rVV10 predicts that HfSeH₂ (R3̄m) (-3% biaxial strain in the (0001) plane, other dimensions held) (remark: without LO-TO splitting) has an ω_max(Γ) of 1446 cm^-1.
HSE predicts that NbPtAg₄ (F4̄3m) has a near-Fermi-level density of states (DOS, window half-width ≈ 0.2 eV) of 0.544 states/eV per atom.
r²SCAN predicts that Eu2Rh4AsP3 (Amm2) has a near-EF spin polarization of 27.49 %, a Voigt–Reuss–Hill shear modulus of 66.10 GPa, a VRH Young's modulus of 169.3 GPa, a largest atomic spin magnetic moment of 6.725 Bohr magnetons, a Poisson's ratio (Hill) of 0.281 and a speed of sound (longitudinal, polycrystalline) of 4.941 km s⁻¹.
GGA-PBEsol gives TiRh₂Ga (I4/mmm) (remark: without LO-TO splitting) an ω_max(Γ) of 253 cm^-1.
DFT-LDA predicts that L12 TiIr₃ (remark: without LO-TO splitting) has an ω_max(Γ) of 218 cm^-1.
DFT-LDA predicts that Ta₃Ti₂N₅ (P6̄m2) has a calculated electronic band gap of 0.0 eV.
HISS gives Hg₃Zn₂S₄Te (R3m) a CBM effective mass of 0.12 mₑ.
GGA-PBEsol predicts that MoPt₃ (Pm3̄m) (on the lattice of CrPt3) has a lowest zone-centre optic mode frequency (negative when imaginary) of 125.6 cm^-1.
HISS gives CuCdScS₃ (Cm) (on the lattice of CuCdGaS3) a calculated electronic band gap of 2.9 eV.
GGA-PBEsol predicts that Li₄Rh₄PbSi₃ (I4mm) has an enthalpy of formation of -0.6 eV atom⁻¹.
PET-OMat-S (machine-learned potential) gives Rh₂AuGe (P4/mmm) a lowest zone-centre optic mode frequency (negative when imaginary) of 15.01 cm^-1.
HSE predicts that SnGe3Si6 (Imm2) (+3% biaxial strain in the (100) plane) has a calculated smallest direct gap of 0.435 eV, an energy relative to the unstrained structure of 22.78 meV atom⁻¹ and a mean in-plane stress σ∥ (positive = tensile) of 5.269 GPa.
SevenNet-0 (machine-learned potential) predicts that Na₃TaSe₄ (I4̄2m) has a volume of 33 Å³ per atom.
r²SCAN predicts that CaPtAs2O8 (C2/m) (+2% biaxial strain in the (001) plane, other dimensions held) (remark: without LO-TO splitting) has an ω_max(Γ) of 934 cm^-1.
r²SCAN gives Rb2ZrClI3Br2 (Cm) (+1% uniaxial strain along [001]) a calculated smallest direct gap of 2.311 eV.
DD-RSH-CAM+SOC gives Ga₄Al₄TeSe₇ (P3m1) (-1% uniaxial strain along [11-20]) a calculated electronic band gap of 1.2 eV.
When BaWO4 (I41/a) is measured, the refractive index is 1.84 (tetragonal, at 1064 nm). r²SCAN gives scheelite-type BaWO₄ (I4₁/a) a lowest zone-centre optic mode frequency (negative when imaginary) of 62.16 cm^-1, a relative permittivity εr (electronic contribution, averaged over directions) of 3.267, a n_avg (long-wavelength limit, mean over directions) of 1.808 and an optical birefringence (extraordinary minus ordinary) of -0.001.
GGA-PBEsol predicts that Pb₂CuO₂F₂ (I4/mmm) (on the lattice of Ba2CuO2F2) has a near-Fermi-level density of states (DOS, window half-width ≈ 0.2 eV) of 0.137 states/eV per atom.
HSE gives Ga3P2Sb (P-4m2) a lowest zone-centre optic mode frequency (negative when imaginary) of 47.90 cm^-1.
HSE predicts that Hf₂CSb (P6₃/mmc) has an enthalpy of formation of -0.9 eV atom⁻¹.
DFT-LDA gives rock-salt BaO (Fm-3m) (-0.5% biaxial strain in the (110) plane) a volume of 20 Å³ per atom.
r²SCAN+SOC predicts that IrPb (P63/mmc) has a calculated electronic band gap of 0.0 eV.
HSE gives TlAlPAs (Cc) an enthalpy of formation of -0.3 eV atom⁻¹.
HSE12s predicts that CaCo₂O₆ (P3̄1m) (+0.75% uniaxial strain along [11-20]) (remark: doubtful: the run may have ended in a false, metastable or unconverged electronic or spin state) has a largest atomic spin magnetic moment of 0.774 Bohr magnetons and a uniaxial stress (tension positive) of -4.394 GPa.